Computed values

crystal	symmetry	case	theory	remark	DOS within ~0.2 eV of E_F [states/eV per atom]
SnPd6Te2	I4mm	(100) slab, 6.0 Å thick film	hybrid DFT (HSE06)	-	0.322
Mg5HfAg4	P4/mmm	(110) surface, 4.5 Å film	DFT-PBEsol	doubtful	0.672
RuCr8	I4/mmm	(110) slab, 18.1 Å thick film	hybrid DFT (HSE06)	-	0.626
AlCoTi	P6_3/mmc	(10-10) slab, 3.6 Å thick film	DFT-PBEsol	-	1.170